Simulation summary

[PET-MAD-S 1.6 (machine-learned potential)] AgCuSn [F-43m, #216], (110) facet, d_slab = 6.4 Å: surface energy per unit area = 0.91 J m⁻²
[r²SCAN] Sc2HfPd3Ge3 [Amm2, #38], (110) facet, d_slab = 7.3 Å: surface energy per unit area = 1.84 J m⁻²
[r²SCAN] Y2Cu2O5 [C2/m, #12], (100) facet, d_slab = 17.2 Å: surface energy per unit area = 0.79 J m⁻²
[HSEsol] Sr2Fe2OSe2F2 [I4/mmm, #139], (100) facet, d_slab = 4.0 Å (remark: doubtful: it includes the strain energy of another functional's geometry): surface energy per unit area = 0.70 J m⁻²
[BLYP] ZnAl2Se4 [I-42m, #121], (101) facet, d_slab = 9.7 Å (remark: doubtful: it includes the strain energy of another functional's geometry): surface energy per unit area = 0.44 J m⁻²
[HSE] MgHf2C [R-3m], (11-20) surface, 8.1 Å film (remark: doubtful: it includes the strain energy of another functional's geometry): surface energy per unit area = 2.23 J m⁻²
[HSE] Ti4W [P21/m], (001) surface, 13.8 Å film (remark: doubtful: it includes the strain energy of another functional's geometry): surface energy per unit area = 2.15 J m⁻²
[GGA-PBEsol] In3Te [R-3m, #166], (11-20) facet, d_slab = 8.2 Å: surface energy per unit area = 0.37 J m⁻²
[GGA-PBEsol] SnPtGe [F-43m, #216], (110) facet, d_slab = 6.6 Å: surface energy per unit area = 0.84 J m⁻²
[HISS] Zr2N2O [I4/mmm, #139], (100) facet, d_slab = 8.0 Å (remark: doubtful: it includes the strain energy of another functional's geometry): surface energy per unit area = 1.18 J m⁻²
[GGA-PBEsol] Cd3Hg2S2Te3 [Cm], (010) surface, 6.6 Å film: surface energy per unit area = 0.26 J m⁻²
[SevenNet-0 (machine-learned potential)] HfNbSn [I4/mmm, #139], (100) facet, d_slab = 6.0 Å: surface energy per unit area = 1.73 J m⁻²
[HSE] ScNiAlN [P4/nmm], (100) surface, 6.6 Å film (remark: doubtful: it includes the strain energy of another functional's geometry): surface energy per unit area = 1.58 J m⁻²
[DFT-LDA] RuPt2Al4 [R-3m], (10-11) surface, 10.8 Å film (remark: doubtful: it includes the strain energy of another functional's geometry): surface energy per unit area = 2.03 J m⁻²
[r2SCAN+SOC] BaAuAl2Ge [I4mm], (100) surface, 13.3 Å film: surface energy per unit area = 0.87 J m⁻²
[LAK] β-PtO2 [Pnnm, #58], (001) facet, d_slab = 4.7 Å (remark: doubtful: it includes the strain energy of another functional's geometry): surface energy per unit area = 2.53 J m⁻²
[MS0] Pb2STe [R3m], (11-20) surface, 6.4 Å film (remark: doubtful: it includes the strain energy of another functional's geometry): surface energy per unit area = 0.29 J m⁻²
[MS1] PdAu [Pmma, #51], (100) facet, d_slab = 9.3 Å (remark: doubtful: it includes the strain energy of another functional's geometry): surface energy per unit area = 1.15 J m⁻²
[GGA-PBEsol] Ti5TaCo4 [P4/mmm, #123], (110) facet, d_slab = 4.2 Å: surface energy per unit area = 2.06 J m⁻²
[HSEsol] Ra2TeH2 [I4/mmm, #139], (101) facet, d_slab = 4.2 Å (remark: doubtful: it includes the strain energy of another functional's geometry): surface energy per unit area = 0.43 J m⁻²
[r2SCAN+D3(BJ)] MgTi2C [R-3m, #166], (11-20) facet, d_slab = 7.7 Å (remark: doubtful: it includes the strain energy of another functional's geometry): surface energy per unit area = 2.54 J m⁻²
[MACE-MPA-0 (machine-learned potential)] PtAg5 [P4/mmm, #123], (110) facet, d_slab = 6.0 Å: surface energy per unit area = 0.95 J m⁻²
[HSE] Ir2Al8Ge [C2/m], (010) surface, 14.2 Å film (remark: doubtful: it includes the strain energy of another functional's geometry): surface energy per unit area = 1.41 J m⁻²
[r²SCAN] MoPt4 [I4/mmm, #139], (110) facet, d_slab = 3.9 Å: surface energy per unit area = 2.33 J m⁻²
[WC] AlB2PAs2 [Imm2, #44], (100) facet, d_slab = 3.5 Å (remark: doubtful: it includes the strain energy of another functional's geometry): surface energy per unit area = 0.87 J m⁻²
[r2SCAN+rVV10] Ta2Nb2CN [P3m1, #156], (11-20) facet, d_slab = 7.8 Å: surface energy per unit area = 3.49 J m⁻²
[optB88-vdW] SrLaIr2Ge4 [Amm2], (010) surface, 8.8 Å film (remark: doubtful: it includes the strain energy of another functional's geometry): surface energy per unit area = 1.28 J m⁻²
[GGA-PBEsol] Sc6MnAs2 [P-62m, #189], (10-10) facet, d_slab = 12.5 Å: surface energy per unit area = 1.20 J m⁻²
[r²SCAN] LaAu3Ge [Cm, #8], (010) facet, d_slab = 6.5 Å (remark: doubtful: it includes the strain energy of another functional's geometry): surface energy per unit area = 0.97 J m⁻²
[rMS-RPBEl] WRh4Pt4 [I4/mmm, #139], (110) facet, d_slab = 11.5 Å (remark: doubtful: it includes the strain energy of another functional's geometry): surface energy per unit area = 2.26 J m⁻²
[HSE] V6Mo2Mn [C2/m, #12], (001) facet, d_slab = 6.3 Å (remark: doubtful: it includes the strain energy of another functional's geometry): surface energy per unit area = 3.27 J m⁻²
[GGA-PBEsol] MgYPt4Al2 [R-3m, #166], (11-20) facet, d_slab = 4.3 Å: surface energy per unit area = 1.50 J m⁻²